| compound | space group | case | theory | remark | result |
|---|---|---|---|---|---|
| the gas-phase dissociative ionization e⁻ + NbO(NH2) → Nb(NH2) + O⁺ + 2 e⁻ | - | - | ωB97M-V//ωB97X-D3(BJ) | not checked against measurements | 0 K thermochemical threshold energy 20.99 eV |
| chlorinated (-111) surface of monoclinic HfO2, with 2.3 terminal and 6.9 bridging Cl per nm² | - | etch step *HfCl2 + *O + HF(g) + HF(g) → *HfCl2-F + *O-H + HF(g) (HF splitting its H-F bond over HfCl2 and O, with a second HF as the proton's relay), at a site where one Hf atom starts bonded to O at 1.98, O at 2.03, O at 2.06, O at 2.17, O at 2.31, Cl at 2.42, Cl at 2.73 Å, 1.31 nm² cell | RPBE//r2SCAN+rVV10 | not checked against measurements; a better way to the gas may need less; a higher saddle may lie on the way; includes the strain of a crowded layer | effective activation energy Ea,eff (largest uphill climb from any state to a later one, desorption included) 2.17 eV |
| dissociative electron capture by gaseous SbOF2 to give SbF2⁻ and atomic oxygen | - | - | B2GP-PLYP-D3(BJ)//ωB97X-D3(BJ) | not checked against measurements | 0 K thermochemical threshold energy 1.75 eV |
| gas-phase reaction Se(NEt2)2 → SeH(NEt2) + EtN=CHMe | - | - | ωB97M-V//PBE0-D3(BJ) | not checked against measurements | ΔH_rxn at 298 K 30.9 kJ/mol; G(products) − G(reactants) at 298 K and 1 bar -28 kJ/mol; G(products) − G(reactants) at 500 K and 1 bar -70 kJ/mol; G(products) − G(reactants) at 700 K and 1 bar -112 kJ/mol |
| amorphous Al2O3 surface with OH at an areal density of 7.2 nm⁻² | - | C atom (bonded to H, 2 C and Mg; one of 2 alike) of intact adsorbed MgCp2, coverage 0.90 per nm² | HSE06 ΔSCF on r2SCAN+rVV10 geometries | its lab check passed, but had no case like this; one small patch, and a learned potential made the glass; the surface is metastable, as it has a lower form; partly dissociated, with a bond stretched by over 18%; a bond of the surface opens | C 1s core ionization energy (relative to the vacuum level of the surface with no adsorbate, calibrated using one experimental peak) 287.97 eV |
| zinc-blende ZnS | F-43m | vacancy of S, in its lowest form at each charge | DFT-r2SCAN | not checked against measurements | lowest of the three principal elastic dipole components, charge -1, Fermi level pinned to the VBM (positive = lattice dilation) -13.8 eV; P2 (principal elastic dipole components ordered P1 ≤ P2 ≤ P3, positive = expansive), q = -1, EF = E_VBM -13.8 eV; largest principal value of the elastic dipole tensor in charge state -1 with the Fermi level at the VBM (positive for lattice expansion) -8.8 eV |
| Cu_Si in NiSi(111) (Ni/Si-terminated, site depth 4.9 Å) | - | axes b < a < c | rev-vdW-DF2 | - | height of Cu relative to the top atomic plane of the clean surface -4.87 Å; Δr(Cu) relative to the lattice site 0.11 Å; distance from the copper atom to its nearest nickel neighbor 2.44 Å; distance from the copper atom to its nearest silicon neighbor 2.53 Å; AIM atomic charge q_Cu 0.03 e; maximum displacement of the host atoms 0.21 Å |
| adsorbed H2O2 on a bare monoclinic ZrO2 (-111) surface | - | coverage 0.75 per nm², intact | HSE06-D3//r2SCAN+rVV10 | at best metastable, as a reacted form is lower in r2SCAN+rVV10 | binding energy to the surface (negative if bound) -1.41 eV |
| Ru (0001), bare | - | reaction Ru(EtCp)2 → C14H17Ru* + H* (by C-H scission; Ru(EtCp)2 = bis(ethylcyclopentadienyl)ruthenium) at a full inhibitor layer of benzotriazole (bound by benzotriazole → C6H5N3*; 1.9 per nm²), 1.57 nm² cell | optB88-vdW//r2SCAN+rVV10 | not checked against measurements | ETS relative to the separated reactants -0.46 eV; activation energy from the adsorbed state 0.76 eV; ΔE‡ shift of the TS level by the inhibitor (inhibited − uninhibited, best site on each) 1.21 eV; ΔE_rxn (separated reactants → adsorbed products) -0.90 eV |
| AlMe3 adsorbed on Co(0001), with a full layer of H in fcc hollows | - | coverage 1.19 per nm², intact | r2SCAN+rVV10 | - | shortest nonbonded Al···H distance between adsorbate Al and surface H 2.39 Å; largest change in Al–C bond distance upon adsorption 0.010 Å |
| O-terminated TiN(111) with 1 ML O on the sites of the next N layer and H on 1/3 of the O atoms | - | MoO2Cl2 adsorbed, 0.93 nm² cell | transition-state theory on optB88-vdW//r2SCAN+rVV10 | not checked against measurements; crowded by its periodic images; the adsorbed molecule is an ion | Arrhenius activation energy of molecular desorption at 250 °C 1.13 eV; log10 of the first-order rate constant for molecular desorption in s⁻¹ at 150 °C 4.0; log10 of the first-order rate constant for molecular desorption in s⁻¹ at 250 °C 6.6; log10 of the first-order rate constant for molecular desorption in s⁻¹ at 350 °C 8.3; log10 of the first-order rate constant for molecular desorption in s⁻¹ at 450 °C 9.5 |
| SiI3 adsorbed on Si-terminated ZrSi2(021) (axes c < a < b) | - | - | rev-vdW-DF2 | some starts fell apart, so it may be short-lived | shortest silicon-silicon bond from adsorbate to surface 2.31 Å; shortest I-Zr distance (adsorbate I, surface Zr) 3.27 Å; longest I-Si bond length in the adsorbate 2.56 Å |
| the gas-phase ion-pair formation e⁻ + GaH2(NEtMe) → GaH(NEtMe)⁺ + H⁻ + e⁻ | - | - | PBE0-D3(BJ)//ωB97X-D3(BJ) | not checked against measurements | 0 K thermochemical threshold energy 9.03 eV |
| clean MgO(100) | - | surface Mg atom (bonded to 5 O, and to Cl of the adsorbate; 0.3 Å above the adsorbate-free surface's top heavy atom) beside reacted SiMe3Cl (split into C3H9Si (on O) and Cl (on Mg)), coverage 0.71 per nm² | HSE06 ΔSCF on r2SCAN+rVV10 geometries | its lab check passed, but had no case like this; its calibration, in a metal, may not carry over; other products may be lower | Mg 2p3/2 core ionization energy (relative to the vacuum level of the surface with no adsorbate, calibrated using one experimental peak) 53.45 eV |
| low-cristobalite SiO2 (101) facet carrying trimethylsilyloxy groups at 2.4/nm² and OH at 2.4/nm² | - | C atom (in C4F6; bonded to 2 F and C) of reacted hexafluorobutadiene (turned into C5H3F6 (with CH3 from the slab, on Si)), coverage 0.61 per nm² | HSE06 ΔSCF on r2SCAN+rVV10 geometries | not checked against measurements; one of several forms of this termination; other products may be lower | chemical shift ΔEb of the carbon 1s binding energy relative to carbon bonded to 2 fluorine atoms and to carbon in C4F6 vapour -1.66 eV |
| hexagonal Ir2Mg | P63/mmc, #194 | r2SCAN structure | DFT-HSE06 | - | a-axis ρ₀λ figure of merit in the constant-mean-free-path approximation 9.83 ×10⁻¹⁶ Ω m²; ρ₀λ product along c (constant mean free path approximation) 12.6 ×10⁻¹⁶ Ω m²; ρ0λ from the directionally averaged conductivity in the constant-mean-free-path approximation 10.6 ×10⁻¹⁶ Ω m² |
| interstitial O in a stack of amorphous Al2O3 between Mo(110) electrodes with 6.2 more O per nm² | - | 3.3 Å inside the electrode from interface 1, 8.9×10¹³ per cm² | DFT-PBEsol | one site in one model | Q_Bader(O) -1.25 e |
| amorphous InGaZnO4 (cooled at 270 K/ps) | - | O atom (bonded to 1 Ga and 2 Zn; 3.42 Å from the defect) at an O vacancy holding two H (charge +2; as one H on metal and a hydroxyl; the missing O was bonded to 2 In and 2 Ga; nearest metals Ga at 1.8 Å, In at 2.0 Å, Ga at 2.4 Å, In at 2.6 Å and In at 3.7 Å) | LAK on r2SCAN geometries | such values missed their lab check; a learned potential made the glass | ¹⁷O quadrupolar coupling constant C_Q 5.00 MHz |
| Pd5AgP | P4/mmm | - | DFT-r2SCAN | not checked against measurements | ballistic conductance per unit area across the (001) plane 0.579 ×10¹⁵ S/m²; ballistic conductance per unit area across the (100) plane 0.557 ×10¹⁵ S/m²; ballistic conductance per unit area across the (110) plane 0.594 ×10¹⁵ S/m²; ballistic conductance per unit area across the (101) plane 0.573 ×10¹⁵ S/m²; ballistic conductance per unit area across the (111) plane 0.585 ×10¹⁵ S/m²; average Sharvin conductance per unit area over all plane orientations 0.576 ×10¹⁵ S/m² |
| initially clean Cu(100) with 1.0 Cl atoms added per nm² | - | recoil ejection of Cl from the surface, kick along the outward normal to the Cl atom, which has 4 Cl-Cu bonds to the surface and is outermost, 1.01 nm² cell at 0 K | r2SCAN+rVV10 on r2SCAN geometries | the same calculation in r2SCAN missed its lab check on differences between elements' cohesive energies | energy required to fully detach neutral Cl without re-optimisation of any atomic positions 3.78 eV |
| unpassivated silicon (100) in the p(2×2) tilted-dimer structure | - | As atom (in AsH2; bonded to 2 H, and to Si of the surface) of reacted AsH3 (split into AsH2 (on Si) and H (on Si)), coverage 0.85 per nm² | r2SCAN ΔSCF on r2SCAN+rVV10 geometries | its lab check passed, but had no case like this; its calibration, in a metal, may not carry over; other products may be lower | As 3d5/2 core ionization energy (relative to the vacuum level of the surface with no adsorbate, calibrated using one experimental peak) 46.42 eV |
| third transition state in the aqueous cleavage of the Si-O bond of Si(OH)3-OH by NH3 | - | 3 further explicit waters, etchant at 1 mol/L, associative path; at this point: Si-O breaks and H transfer | B3LYP-D4/C-PCM | - | interatomic distance r(Si-O) for the bond to the departing group 1.985 Å; magnitude of the unstable-mode frequency 804 cm-1 |
| BHCl on Rh(211) | - | - | rev-vdW-DF2 | this method missed its lab check; some starts fell apart, so it may be short-lived | formation energy referenced to gas-phase BH3, HCl and H2 -3.27 eV |
| gas-phase reaction SiBr → Si + Br | - | - | PBE0-D3(BJ) | - | R(Si-Br_LG) in the reactant, LG = leaving group 2.229 Å; total Wiberg-Mayer bond order to the leaving ligand 1.27; k_rel (relaxed force constant) of the bond undergoing dissociation 215 N/m; net Bader charge on the leaving group in the reactant -0.69 e; non-ZPE-corrected dissociation energy to fragments in their unrelaxed geometries 380 kJ/mol |